Formula & Space group & System & Functional & Remark & Formation energy [eV] \\
\hline
N5Ta4 & I4/m & neutral tantalum-site vacancy, reference state for the removed atom: pure Ta & PBEsol on rescaled r²SCAN geometries & not checked against measurements & 3.01 \\